Computed values

Compound & Space group & System & Theory & Remark & Most stable charge state at the dislocation core with the Fermi level at mid-gap [e] & Equilibrium charge state q in the bulk for E_F = E_VBM + E_g/2 [e] & ε(+1/0) − E_VBM,bulk at the core [eV] & Bulk defect level (+2/+1) above E_v [eV] & Bulk defect level (+1/0) above E_v [eV] \\
\hline
silicon carbide (SiC) & F-43m, #216 & O_C substitutional defect at a 30° Shockley partial with C core, Burgers vector 1/6⟨112⟩, line along ⟨110⟩, glide plane (111), core structure: glide set, with its core atoms paired along the line, one defect per 12.3 Å of line & HSE06 on r2SCAN geometries & not checked against measurements & 1 & 2 & 1.35 & 1.88 & 2.18 \\